DFT results

1. underdense amorphous InGaZnO₄ of density 4.75 g/cm³, H atom (neighbours In at 1.88 Å (which has 5 O), In at 2.05 Å (5 O); nearest O at 2.49 and 2.51 Å) at interstitial H (charge -1; as H on metal; nearest metals In at 1.9 Å, In at 2.1 Å, In at 2.8 Å, In at 2.8 Å and Zn at 2.9 Å): LAK on r2SCAN geometries (remark: such values missed their lab check, which had only other elements; a learned potential made the glass; the structure isn't a minimum in HSE06; usually not the lowest form at this charge) quadrupole coupling C_Q of ²H 0.038 MHz, field-gradient asymmetry η 0.79
2. a shorted capacitor of polar (Pca21) HfO2 (001) between Ru(0001) electrodes, 8 cation planes thick, hcp Ru strained to fit the film, abrupt single-domain model, polarization counted from cubic fluorite: r2SCAN+rVV10 (remark: not checked against measurements) lower principal strain of the electrode to fit the film (positive if tensile) -6.4 %, higher principal strain of the electrode to fit the film (positive if tensile) 2.2 %
3. splitting of the HCl adsorbate into chlorine and hydrogen adatoms on the silicon-terminated (011) face of PtSi (unit-cell edges b < a < c): r2SCAN+rVV10//rev-vdW-DF2 (remark: not checked against measurements) reaction energy (each species adsorbed separately) -2.29 eV
4. amorphous gallium zinc oxide with an atomic Ga:Zn ratio of 1:1, O atom (neighbours Ga at 1.80 Å (which has 4 O), Ga at 1.89 Å (5 O), Ga at 1.94 Å (3 O); 3.1 Å from the defect) at an O vacancy holding one H (charge -1; as H on metal; the missing O was bonded to 2 Ga and 2 Zn; nearest metals Ga at 1.5 Å, Ga at 1.6 Å, Zn at 1.9 Å, Zn at 2.4 Å and Zn at 2.9 Å): LAK ΔSCF on r2SCAN geometries (remark: not checked against measurements; a learned potential made the glass; metals trap two of the electrons, and in HSE06 such forms are almost never as stable as charge +1; without the cell's charged background, about 0.2 eV higher per unit of positive charge) core-level O 1s binding-energy shift (relative to its element's mean in the defect-free film) -0.70 eV
5. sapphire (Al₂O₃), hafnium substitutional on aluminum (HfAl): r2SCAN distance from the Hf atom to its nearest neighbour, O (charge 0) 2.01 Å, displacement of the Hf atom from the lattice site (charge 0) 0.18 Å, distance from the Hf atom to its nearest neighbour, O (charge -1) 2.01 Å, displacement of the Hf atom from the lattice site (charge -1) 0.28 Å, distance from the Hf atom to its nearest neighbour, O (charge -2) 2.02 Å, displacement of the Hf atom from the lattice site (charge -2) 0.29 Å
6. Re at the Σ7 (321)[1̄11] symmetric tilt grain boundary in bcc Mo, one solute atom per 0.93 nm²: r2SCAN (remark: not checked against measurements) free-surface segregation energy from a substitutional site in bulk Mo (negative if bound) (solute left where the cleavage finds it) 0.04 eV
7. gas-phase reaction Zr(OMe)3(OEt) → Zr(OH)(OMe)3 + C2H4: transition-state theory on ωB97M(2)//PBE0-D3(BJ) (remark: not checked against measurements) log10 of the high-pressure rate constant in s⁻¹ (200 °C) -16.9, log10 of the high-pressure rate constant in s⁻¹ (300 °C) -11.4, log10 of the high-pressure rate constant in s⁻¹ (400 °C) -7.6
8. gas-phase reaction BF3(OH2) → BF3 + H2O: r2SCAN-D4//PBE0-D3(BJ) (remark: this method missed its lab check) bond dissociation enthalpy at 298 K 36.8 kJ/mol
9. interstitial O₂ molecule in amorphous In-Ga-Zn oxide (In:Ga:Zn = 2:1:1), charge -1, as a superoxide ion, with O bonded to In at 2.28 Å, In at 2.33 Å, and O bonded to In at 2.38 Å, In at 2.43 Å: r2SCAN (remark: a learned potential made the glass) O-O bond length 1.327 Å, highest harmonic wavenumber of the defect's atoms, with the host held 1122 cm-1, mean Bader charge of that O -0.43 e
10. SiGe etching by aqueous OH⁻ plus N(CH₃)₄⁺ (cluster GeH₂(SiH₃)-SiH₃, Ge-Si bond broken), 3 further explicit waters, etchant at 1 mol/L, its parts already together, direct path with no adduct: ωB97M-V/C-PCM//B3LYP-D4 (remark: this method missed its lab check; the change with temperature is unreliable; ωB97M-V's barriers for Ge and SiGe are far above those from measured etch rates) log10 of the Eyring rate per bond in s⁻¹ (80 °C, 1 mol/L of preassociated etchant) -4.5
11. fluorinated silicate glass (SiOF) containing 7 at.% F (Si₃₆F₈O₆₈ cell), reaction Si-O + H2 → Si-H + H-O of one molecule with one Si-O bond, at one 1.62 Å bond picked as typical, with the attacked Si bonded to 4 O, and the leaving O to 2 Si at an angle of 142° to the bond: r2SCAN+rVV10 (remark: barely checked against measurements; the glass is a bond-switching model; probably about 0.2 eV too low, to judge by coupled cluster on molecules) transition-state energy (relative to the free gas and the empty glass) 2.61 eV, activation barrier (from the molecule's lowest state beside the bond) 2.74 eV
12. the reaction Ru(Cp)* + H* → Ru* + CpH* on Ru(10-15): rev-vdW-DF2 (remark: the saddle is only one stage's, and another may be higher; the barrier may be far too high, as the path may not begin at the reactant's lowest pose; DFT didn't follow the whole path) Ru-C distance in the transition state (breaking bond) 2.14 Å, C-H distance in the transition state (forming bond) 1.38 Å, magnitude of the transition state's imaginary frequency (rigid slab) 591 cm-1, net Bader charge on the adsorbate in the transition state -0.19 e, zero-point correction to the forward barrier -0.05 eV
13. the reactant complex of the gas-phase silylation IrCl3 + Si2H6 → Ir(SiH3)Cl2 + SiH3Cl, triplet: r2SCAN-D4//ωB97X-D3(BJ) (remark: not checked against measurements; strong spin-orbit coupling is left out) enthalpy at 298 K relative to the separated reactants -141.7 kJ/mol
14. (La, Ga) co-substituted perovskite CaTiO₃ (2 La on Ca sites and 2 Ga on Ti sites per 8 formula units), one quasi-random cell, stress-free, space group Pm, pseudocubic axes a ≤ b ≤ c: LDA (remark: not checked against measurements; the perovskite cell's tilts and polarity may come from its cation order; includes local shifts around the defects) mean polar displacement of Ti along a 0.000 Å, mean polar displacement of Ti along b 0.013 Å, mean polar displacement of Ti along c 0.015 Å
15. GaAs, tin substitutional on arsenic (SnAs), charge -1, no free-carrier scattering, 1e20 defects/cm³: HSE06 (partly with r2SCAN force constants) + T-matrix and Boltzmann transport (remark: the same calculation in r2SCAN missed its lab check on dopants that give free carriers; the defect's scattering is probably a little low) lattice thermal conductivity at 300 K (with only the defect's force-constant change) 38.1 W/(m K)
16. m-ZrO₂, ruthenium substitutional on zirconium (RuZr), in its lowest form at each charge: HSE06 (remark: the supercell may bias an open shell's anisotropy; not checked against measurements) change in formation energy at a hydrostatic volume change of -1.5% (charge 0) -46 meV, change in formation energy at a hydrostatic volume change of +1.5% (charge 0) 50 meV, change in formation energy at -2% biaxial strain in the (001) plane (charge 0) -246 meV, change in formation energy at +2% biaxial strain in the (001) plane (charge 0) 199 meV, change in formation energy at -1% strain under uniaxial stress along [100] (charge 0) -16 meV, change in formation energy at +1% strain under uniaxial stress along [100] (charge 0) 20 meV